Q: What does r2SCAN+rVV10 give for a neutral O vacancy (4-fold site) in BaCo2P2O8 [R-3] (52-atom cell)?
A: The net spin magnetic moment per cell is 24 Bohr magnetons and the maximum local spin moment is 2.656 Bohr magnetons.

Task: estimate the mBEEF result for tetragonal LaY₄Ag (110) [No. 123] (film thickness 10.1 Å).
Answer: E_vac − E_F 2.89 eV